First-principles data

1. orthorhombic Ir3Cu in Pmmm: GGA-PBEsol Poisson's ratio (Hill average) 0.295, longitudinal speed of sound in a polycrystal 5.203 km/s, transverse speed of sound in a polycrystal 2.805 km/s, elastic Debye temperature 391.7 K
2. orthorhombic RuAgCu2 in Pmm2: GGA-PBEsol Poisson's ratio (Hill average) 0.367, longitudinal speed of sound in a polycrystal 4.950 km/s, transverse speed of sound in a polycrystal 2.269 km/s, elastic Debye temperature 320.8 K
3. cubic Rb2PdH6 in Fm-3m: DFT-LDA Poisson's ratio (Hill average) 0.313, longitudinal speed of sound in a polycrystal 2.934 km/s, transverse speed of sound in a polycrystal 1.531 km/s, elastic Debye temperature 203.6 K
4. cubic Sr2ZrPdO6 in Fm-3m: LC-ωPBE Poisson's ratio (Hill average) 0.262, longitudinal speed of sound in a polycrystal 7.418 km/s, transverse speed of sound in a polycrystal 4.214 km/s, elastic Debye temperature 597.3 K
5. cubic Ir3In in Pm-3m: optB86b-vdW Poisson's ratio (Hill average) 0.347, longitudinal speed of sound in a polycrystal 4.558 km/s, transverse speed of sound in a polycrystal 2.204 km/s, elastic Debye temperature 295.1 K
6. SrScIr4 in F-43m: r²SCAN Poisson's ratio (Hill average) 0.379, longitudinal speed of sound in a polycrystal 4.342 km/s, transverse speed of sound in a polycrystal 1.919 km/s, elastic Debye temperature 247.2 K
7. RhAsSe in P213: r²SCAN Poisson's ratio (Hill average) 0.235, longitudinal speed of sound in a polycrystal 5.759 km/s, transverse speed of sound in a polycrystal 3.389 km/s, elastic Debye temperature 428.9 K
8. half-Heusler LiMgBi in F-43m: GGA-PBEsol Poisson's ratio (Hill average) 0.227, longitudinal speed of sound in a polycrystal 3.521 km/s, transverse speed of sound in a polycrystal 2.091 km/s, elastic Debye temperature 234.0 K
9. cubic Zr3AlC in Pm-3m: DFT-LDA Poisson's ratio (Hill average) 0.257, longitudinal speed of sound in a polycrystal 6.754 km/s, transverse speed of sound in a polycrystal 3.861 km/s, elastic Debye temperature 490.0 K
10. cubic Mo6RuAg in Pm-3: GGA-PBEsol Poisson's ratio (Hill average) 0.445
11. tetragonal Sc2RhZn in P4/mmm: GGA-PBEsol Poisson's ratio (Hill average) 0.317, longitudinal speed of sound in a polycrystal 5.216 km/s, transverse speed of sound in a polycrystal 2.700 km/s, elastic Debye temperature 349.6 K
12. cubic VRhSn in F-43m: GGA-PBEsol Poisson's ratio (Hill average) 0.364, longitudinal speed of sound in a polycrystal 5.216 km/s, transverse speed of sound in a polycrystal 2.409 km/s, elastic Debye temperature 309.1 K
13. half-Heusler ZrIrAs: GGA-PBEsol Poisson's ratio (Hill average) 0.331, longitudinal speed of sound in a polycrystal 4.978 km/s, transverse speed of sound in a polycrystal 2.502 km/s, elastic Debye temperature 314.0 K
14. trigonal Sc2HfCu2 in P-3m1: GGA-PBEsol Poisson's ratio (Hill average) 0.355, longitudinal speed of sound in a polycrystal 4.280 km/s, transverse speed of sound in a polycrystal 2.028 km/s, elastic Debye temperature 255.5 K
15. Pb3SnO in Pm-3m: DFT-LDA Poisson's ratio (Hill average) 0.348, longitudinal speed of sound in a polycrystal 3.074 km/s, transverse speed of sound in a polycrystal 1.485 km/s, elastic Debye temperature 171.9 K
16. NbGa in Cmmm: GGA-PBEsol Poisson's ratio (Hill average) 0.335, longitudinal speed of sound in a polycrystal 5.311 km/s, transverse speed of sound in a polycrystal 2.645 km/s, elastic Debye temperature 349.5 K